formula	symmetry	case	functional	remark	result	measured
monoclinic Bi<sub>2</sub>O<sub>4</sub>Sr	C2/m	-0.75% biaxial strain parallel to (100)	r2SCAN+D3(BJ)	-	calculated bandgap 3.14 eV	-
rhombohedral LaCrO₃	-	-	r2SCAN	not the ground state	largest single-site spin moment (m<sub>max</sub>) 2.372 μB	LaCrO3 (Pnma): ordered moment = 2.45 μB (for Cr, 4.2 K)
tetragonal HfNi<sub>2</sub>Si<sub>2</sub>	I4/mmm	at the lattice parameters of TiNi<sub>2</sub>Si<sub>2</sub>	HISS	-	softest optical mode frequency at q = 0 (negative if unstable) 161.2 cm⁻¹	-
SrNa2SiSSe3	Cm	-	HSE06	-	volume 24.8 Å³ per atom	-
orthorhombic AsBi<sub>4</sub>Ga<sub>3</sub>In<sub>2</sub>	Imm2	-	r2SCAN+rVV10	-	DOS near E<sub>F</sub> (about ±0.2 eV) 0.077 states/eV per atom	-
Re3Sn	Pm-3n	-	r2SCAN	-	DOS near E<sub>F</sub> (about ±0.2 eV) 0.985 states/eV per atom	-
orthorhombic Ir<sub>2</sub>Nb	Cmcm	-	MACE-MPA-0 (machine-learned potential)	without LO-TO splitting	maximum zone-center phonon frequency (no LO-TO splitting) 194 cm⁻¹	-
CsAgSe	P63/mmc	-	r2SCAN	-	volume 32.6 Å³ per atom	-